{"formula": "CH4 adsorbed on α-quartz SiO2(0001) with 9.7 geminal silanols per nm²", "case": "coverage 0.70 per nm², intact", "xc": "r2SCAN+rVV10 in VASP", "remark": "this method missed its lab check", "adsorption energy (negative if bound) [eV]": -0.16}